First-principles data

monoclinic ordered Mg0.5Zn0.5HfN2 (C2); vdW-DF3-opt2 (remark: doubtful: it includes the strain energy of another functional's geometry); mixing enthalpy with respect to I-42d ZnHfN2 and I-42d MgHfN2 1.083 meV atom⁻¹